{"compound": "H-terminated Si(111) with one H per top-layer Si atom", "system": "etch step Br2(g) → Br (on a further H) + Br (on a further Si), with the surface's Si-Si and Si-H parted, which frees HBr, with the surface's Si-H formed (the first reaction of Br2 near the Si-Si back bond of (*Si)2SiBr2; once the site has reacted with 1 HBr), surface unit cell of 1.15 nm²", "method": "r2SCAN+rVV10", "remark": "not checked against measurements", "reactant adsorption energy before reaction (negative means binding) [eV]": -0.41, "energy of reaction, separated reactants to product [eV]": -0.09}
{"compound": "Ge(110) surface with each topmost Ge atom bonded to one F atom", "system": "etch step (*Ge)GeF3 + H2O(g) → *GeH + GeF3(OH)(g) (H2O breaking the last Ge-Ge back bond; once the site has reacted with 2 F2), 1.36 nm² supercell", "method": "RPBE//r2SCAN+rVV10", "remark": "not checked against measurements", "E_ads of the reactant (negative if bound) [eV]": 0.05}
{"compound": "α-cristobalite SiO₂(101) with a single-silanol density of 4.9 nm⁻²", "system": "reaction Zn-O-H* + ZnEt2 → Zn-O-ZnEt* + C2H6 (next cycle's ligand exchange; following O-H* + ZnMe2 → O-ZnMe* + CH4 and then O-ZnMe* + H2O → O-Zn(OH)* + CH4; the grafted Zn is bonded to one O and one OH of the surface), 1.63 nm² surface cell", "method": "HSE06-D3(BJ)//r2SCAN+rVV10 with a ωB97M-V cluster correction", "remark": "not checked against measurements; the reference surface relaxed to a lower form", "E_ads before reaction (negative = bound) [eV]": -0.69, "reaction energy from separated reactants to separated products [eV]": -1.04, "net energy change for adsorption plus surface reaction, starting from separated reactants and excluding product desorption [eV]": -1.10, "desorption energy of the gas-phase product [eV]": 0.06}
{"compound": "β-Si3N4(10-10) with 4.5 NH2 and 4.5 NH per nm²", "system": "etch step (*N)2Si(OH)2 + H2O(g) → (*N)Si(OH)3 + *NH (H2O breaking the Si-N back bond, with a neighbouring group of the surface as the proton's relay; once the site has reacted with 1 H2O), 1.32 nm² cell", "method": "HSE06-D3(BJ)//r2SCAN+rVV10", "remark": "not checked against measurements", "E_ads of the reactant (negative if bound) [eV]": -0.62, "relative energy of the product (separated reactants = 0) [eV]": -0.23, "reaction energy ΔE at the best site identified (product minus isolated reactants) [eV]": -0.45}
{"compound": "hydroxylated α-Al₂O₃(0001) with 15.3 bridging OH per nm²", "system": "reaction OH* + H2O2 → OOH* + H2O (surface group's replacement), 1.37 nm² surface cell", "method": "r2SCAN+rVV10", "remark": "not checked against measurements", "E_ads before reaction (negative = bound) [eV]": -0.82, "net energy change from isolated reactants to isolated products at the most favorable site examined [eV]": -0.36}